First-principles data

formula & system & theory & remark & isotropic part of the ⁸⁹Y hyperfine tensor [MHz] & anisotropic ⁸⁹Y hyperfine parameter b (A∥ = a + 2b) [MHz] \\
\hline
C-type Y2O3 & Y vacancy defect next to a H interstitial, charge -1, spin 1/2, on the Y site with 6 O at a mean 2.28 Å, about C1 symmetry, nucleus: Y with 6 O at 2.19 to 2.31 Å, 2.29 Å from the atom with the most spin & r2SCAN on HSE06 geometries & this charge is never the stable one; the isotropic part lacks core polarization & 8.05 & 0.19 \\